First-principles data

1. Cr1 Cs1 O2 (space group I-42d, tetragonal): r²SCAN+U computed Eg 0.00 eV
2. Mn2 O6 W1 (space group P312, trigonal): r²SCAN+rVV10 computed Eg 0.75 eV